First-principles data

HSE06+D3(BJ) run on interstitial hydrogen close to the interface of a-Al₂O₃ on 1L MoS₂, 2.4 Å into the amorphous Al2O3 from interface 1, bonded to 1 O at charge +1, bonded to 1 H at charge -1, Fermi level at the VBM of monolayer MoS2, against H2 molecules (remark: one site in one model; its depth differs with its charge; not checked against measurements) finished: ΔEf, charge state +1 = -2.24 eV
r2SCAN+rVV10 run on bare m-WO₃(001), reaction MeOH → OMe* + H* (dissociative adsorption), lateral cell area of 1.08 nm² finished: change in the pre-reaction adsorption energy on including ZPE = 0.09 eV, zero-point vibrational energy (ZPVE) correction to the reaction energy of the product relative to the separated reactants = 0.05 eV
r2SCAN+rVV10//rev-vdW-DF2 run on reaction H2* → 2 H* on Ru(0001) precovered with 0.6 cymene per nm², 1.59 nm² cell, cymene: p-cymene (remark: the same calculation in rev-vdW-DF2 missed its lab check on clean surfaces' barriers; any barrier to entering the layer is left out; the top lies below the separated reactants or products) finished: saddle-point energy with respect to the gaseous reactant = -0.65 eV
ωB97X-D3(BJ) run on abstraction Al(C₂H₅)₃(g) + Br(g) → Al(C₂H₄)(C₂H₅)₂(g) + HBr(g) finished: charge on Al in the first product from Hirshfeld population analysis = 0.48 e, newly formed Br–H bond distance in product 2 = 1.42 angstrom, Mayer's bond order for the new bromine-hydrogen bond in the second-listed product = 0.99, Hirshfeld (stockholder) charge on the second product's Br atom = -0.10 e